Compound & Case & Functional & Remark & log10 of the attempt frequency for reaction from the adsorbed state in s⁻¹ at 250 °C & log10(k/s⁻¹) from the adsorbed state at 250 °C \\
\hline
bare (100) face of TiN & reaction SiPh(OMe)3 → SiPh(OMe)2* + OMe* (SiPh(OMe)3 = trimethoxy(phenyl)silane), lateral cell area 1.16 nm², under 10 Pa of gas & transition-state theory on r2SCAN+rVV10 & this method missed its lab check on sticking probabilities; crowded by its periodic images & 14.6 & 3.9 \\